Calculated properties

r²SCAN+rVV10//rev-vdW-DF2 predicts that the reaction Rh(hfac)(CO)2(g) + 5/2 H2(g) + 5 O2(g) → Rh(s) + 7 CO2(g) + 6 HF(g) (hfac: hexafluoroacetylacetonate) (remark: this method missed its lab check, putting depositions too far uphill) has an electronic reaction energy of -23.98 eV, a reaction free energy with each gas at 1 bar (200 °C) of -26.72 eV, a reaction free energy with each gas at 1 bar (300 °C) of -27.35 eV and a reaction free energy with each gas at 1 bar (400 °C) of -27.99 eV.
HSE predicts that the V_{Ge}-Bi_{Ge} complex in Ge-I (at the measured lattice, charge 0, spin 1/2, about Cs symmetry, nucleus: Ge with 4 Ge at 2.45 to 2.48 Å, 4.2 Å from the atom with the most spin, mean of 2 alike) (remark: probably depends on the cell's size; sensitive to the k-mesh) has a net spin on the atom (in its Voronoi cell) of 0.022 electrons, a net s spin on the atom (in its PAW sphere) of 0.001 electrons and a net p spin on the atom (in its PAW sphere) of 0.013 electrons.
PBEsol at r²SCAN's lattice gives the H_{i}-Ge_{Al} complex in 2H-AlN (charge 0, Cs symmetry, local vibrational mode: the 3rd highest of 3) a harmonic wavenumber of 1317 cm-1.
r²SCAN predicts that an O-vacancy defect with 2 added F near the interface of amorphous SiO2 on amorphous InGaZnO4, model 2 (2.3 Å into the a-InGaZnO4 from interface 1) (remark: one site in one model; the defect moves or rebonds away from this site; an unsure charge correction; a lower structure may be missing; not checked against measurements) has a binding energy (positive if bound) relative to 2 separate atoms of interstitial F 7.0 Å into the amorphous InGaZnO4 (Fermi level at the VBM of amorphous InGaZnO4) of 1.79 eV.